Simulation summary

Calculations on tetragonal Cs2BeMoO4 (I-4) with r2SCAN meta-GGA yield a formation energy of -1.96 eV per atom.

Calculations on cubic VFe2Ir (F-43m) with r2SCAN meta-GGA yield a formation energy of -0.24 eV per atom.